Computed values

formula  space group  theory  valence-band separation E_v1 − E_v2 [eV]
CeClF3  C2/m, monoclinic  r2SCAN  0.21
Nb2OF8  P2/c  r²SCAN+rVV10  0.00
RbSbS2O8  R32, rhombohedral  r2SCAN  0.54
CdRb2Cs2P2  R-3m, rhombohedral  r²SCAN+rVV10  0.30
Cs3SbS3  P213, cubic  r²SCAN+rVV10  0.00
CaS2 (calcium disulphide)  I4/mcm, tetragonal  r2SCAN  1.25
Cs2AgSb  Cmcm  r²SCAN+rVV10  0.21
C14H20O2  P-1, triclinic  r²SCAN+rVV10  0.06
Ba(BrO3)2·H2O  C2/c, monoclinic  r2SCAN  0.00
GaIn5S6  P21/m, monoclinic  r2SCAN  0.25
CuBaRbCl4  P21/m, monoclinic  r²SCAN+rVV10  0.00
ZnGa2O4  Imma  r2SCAN  0.13
ordered In0.25Al0.75Sb  P-43m, cubic  r²SCAN+rVV10  0.00
Ho2PmTl3Se6  C2/m, monoclinic  r²SCAN+rVV10  1.01
LiNaSiAs2  C2/m, monoclinic  r2SCAN  0.43
SnZnAg2Cl6  R3, rhombohedral  r2SCAN  0.25
ordered CdSe0.25S0.75  Pmn21, orthorhombic  r²SCAN+rVV10  0.00
K2ZrO6H6  R-3, rhombohedral  r2SCAN  0.01
NbBr4 (niobium(IV) bromide)  C2/m, monoclinic  r²SCAN+rVV10  0.33
PbBa4Se5  I4, tetragonal  r²SCAN+rVV10  0.04
Rb2Ra2O3  C2/m  r²SCAN+rVV10  0.00
ZnNaPOS3  P1, triclinic  r2SCAN  0.20
Tl2Mg(SO4)2·6H2O  P21/c, monoclinic  r2SCAN  0.00
TlNa3K2Cl6  C2/m, monoclinic  r²SCAN+rVV10  1.05
KC4N3 (potassium tricyanomethide)  P-1, triclinic  r2SCAN  0.00
RuYNaH6  F-43m, cubic  r2SCAN  0.00
CdHfBr6  P-31c  r²SCAN+rVV10  0.00
C3H12Ga2N2Se7  P21, monoclinic  r²SCAN+rVV10  0.01
C12H22N4O2  Fdd2, orthorhombic  r²SCAN+rVV10  0.00
HgScNpO6  P312  r2SCAN  0.26
KBCF6  P21/c, monoclinic  r2SCAN  0.00
KLiCdS2  P3m1  r2SCAN  0.00